1. HfZrC2 (space group P4/mmm), neutral Zr monovacancy (VZr), 32-atom simulation cell: revPBE density of states N(E) averaged over approximately E_F ± 0.4 eV 0.254 states/eV per atom
2. Mg2CdPI2Cl (space group P4/mmm), neutral P-on-I antisite (PI), 28-atom simulation cell: r²SCAN density of states N(E) averaged over approximately E_F ± 0.4 eV 0.253 states/eV per atom
3. Si2GeSn (space group P3m1): TPSS density of states N(E) averaged over approximately E_F ± 0.4 eV 0.086 states/eV per atom
4. Pt2S2SeTe (space group P3m1), Cl substituting for S (site 2 of 2), 1 in 8: PBE+D3(BJ) density of states N(E) averaged over approximately E_F ± 0.4 eV 0.339 states/eV per atom